{"formula": "V9Te7Se", "sg": "P1", "xc": "HSE06 hybrid DFT", "remark": "doubtful: it includes the strain energy of another functional's geometry", "energy of mixing from V9Se8 and V9Te8 in the P1 structure [meV/atom]": 1.407}